Calculated properties

trigonal Mg<sub>2</sub>Ni<sub>2</sub>Ta<sub>2</sub>O<sub>9</sub> in P-3c1, trigonal, gap: HSE06, wavelength: 589, thickness: 500 by r2SCAN+U -> calculated Kane parameter E<sub>p</sub> for the transition across the lowest direct bandgap 0.22 eV
rhombohedral Ca<sub>3</sub>WO<sub>6</sub> in R3, rhombohedral, gap: HSE06, wavelength: 589, thickness: 500 by r2SCAN meta-GGA -> calculated Kane parameter E<sub>p</sub> for the transition across the lowest direct bandgap 0.13 eV
monoclinic Ba<sub>4</sub>Sr<sub>4</sub>Y<sub>4</sub>Al<sub>3</sub>SiO<sub>17</sub>N<sub>2</sub>F in Cm, monoclinic, gap: HSE06, wavelength: 589, thickness: 500 by r2SCAN meta-GGA -> calculated Kane parameter E<sub>p</sub> for the transition across the lowest direct bandgap 0.00 eV
orthorhombic HfSn<sub>3</sub>O<sub>8</sub> in Pmmm, orthorhombic, gap: HSE06, wavelength: 589, thickness: 500 by r2SCAN meta-GGA -> calculated Kane parameter E<sub>p</sub> for the transition across the lowest direct bandgap 0.00 eV
K5LiIn2NHS5 in P1, gap: HSE06, wavelength: 589, thickness: 500 by r2SCAN+rVV10 -> calculated Kane parameter E<sub>p</sub> for the transition across the lowest direct bandgap 0.58 eV
orthorhombic Cu<sub>3</sub>PS<sub>4</sub> in Pmn2<sub>1</sub>, orthorhombic, gap: HSE06, wavelength: 589, thickness: 500 by r2SCAN meta-GGA -> calculated Kane parameter E<sub>p</sub> for the transition across the lowest direct bandgap 0.94 eV